crystal & case & method & remark & ΔE$_B$(O 1s, initial state) with respect to the pristine-film O average [eV] & initial-state oxygen 1s core-electron binding energy minus that of the same atom without the defect [eV] \\
\hline
amorphous InGaZnO4 of low density (5.24 g/cm³) & O atom (bonded to 1 In, 1 Ga and 1 Zn; 3.27 Å from the defect) at an O vacancy (charge +2; the missing O was bonded to 2 Ga and 1 Zn; nearest metals Ga at 2.2 Å, Zn at 2.3 Å, Ga at 2.6 Å, Zn at 3.0 Å and Ga at 3.3 Å) & DFT (r2SCAN) & not checked against measurements; a learned potential made the glass; the structure isn't a minimum in HSE06; includes a lasting rearrangement of the glass; without the cell's charged background, about 0.2 eV higher per unit of positive charge; with the core hole its sign may differ & -0.66 & -0.61 \\